Computed values

formula; symmetry; theory; Re(ε) at 633 nm; imaginary part of the dielectric constant at a wavelength of 633 nm
HfTa5C6; C2/m; DFT-r2SCAN; -8.0; 7.9
Au4La3Zn2; #38; DFT-r2SCAN; -10; 17
Mg2Hf3Pt3; P63/mcm; DFT-r2SCAN; -3.9; 23
CaCu2Ni; #160; DFT-r2SCAN; -6.3; 13
Ag3AuZn2; #12; DFT-r2SCAN; -18; 7.5
Ag4La3Ni2; #12; DFT-r2SCAN; -4.7; 16
CrH6Mg2; #225; DFT-r2SCAN; 2.0; 0.15
AuSn2Sr2Zn; #187; DFT-r2SCAN; 2.2; 13
BaSn2; P-3m1; DFT-r2SCAN; 12; 19
C3Si3Ta2Ti4; #15; DFT-r2SCAN; 2.6; 16
RhY6Zn5; #65; DFT-r2SCAN; 0.35; 13
MoRh5Zr6; #65; DFT-r2SCAN; -1.0; 21
AgAu2SrZn; #119; DFT-r2SCAN; -12; 8.7
SrCaAu; Pnma; DFT-r2SCAN; -11; 11
CoFeMn6; #123; DFT-r2SCAN; 4.4; 29
O10P3Pb2; #8; DFT-r2SCAN; 2.5; 1.0
Ni2Te3; #166; r2SCAN+rVV10; -10; 17
Ga12Sc3Zr; #123; DFT-r2SCAN; -4.9; 33
NiPtZn2; #59; DFT-r2SCAN; -3.2; 18
CoPt2Ti; #139; DFT-r2SCAN; 15; 34
ClPtTe; #131; r2SCAN+rVV10; 3.3; 1.7
RuSi3V12; #47; DFT-r2SCAN; -6.4; 30
Ba2Ga3Zn5; #115; DFT-r2SCAN; -4.7; 23
As2Nb6Ni; #189; DFT-r2SCAN; 2.4; 27
Ag3AuLa2; #25; DFT-r2SCAN; -7.8; 8.0
Ga4PdPt3Sr2; #115; DFT-r2SCAN; -10; 15
CaIr4Sr; #216; DFT-r2SCAN; -15; 36
CaRhIr; Imma; DFT-r2SCAN; -19; 30
1T-VS2; P-3m1; r2SCAN+rVV10; 6.1; 14
LaOS2Te; #129; DFT-r2SCAN; -2.2; 2.4
CCa2Mo2Si2; #12; DFT-r2SCAN; 7.3; 17
Sc4Ir3Zn; R-3m; DFT-r2SCAN; -6.8; 13